DFT results

According to PBEsol on HSE06 geometries, a Pd_Al center in alpha-Al2O3 (spin-1 center in the -1 charge state, symmetry close to C3) has a sum of Al atomic spin populations of 0.01 electrons, a sum of O atomic spin populations of 0.73 electrons and a sum of Pd atomic spin populations of 1.26 electrons.